Simulation summary

Calculations on FE Hf₀.₅Zr₀.₅O₂(111) (Pca2_1) between (111)-oriented iridium plates with no voltage across them (6 cation planes thick, ordered alloy, fcc Ir strained to fit the film, abrupt single-domain model, polarization counted from cubic fluorite, with 1/2 O removed and 1/2 F added for each outermost cation at its top interface, polarized away from the top interface, at the interface that the polarization points toward) with r2SCAN+rVV10 (remark: not checked against measurements) yield an areal density of contacts between oxygen in the film and iridium in the electrode of 6.6 per nm², a shortest O(film)–Ir(electrode) distance of 2.03 Å, an average contact length d_avg from oxygen in the film to iridium in the electrode of 2.09 Å, an areal density of contacts between zirconium in the film and iridium in the electrode of 15.5 per nm², a shortest Zr(film)–Ir(electrode) distance of 2.86 Å and an average contact length d_avg from zirconium in the film to iridium in the electrode of 3.31 Å.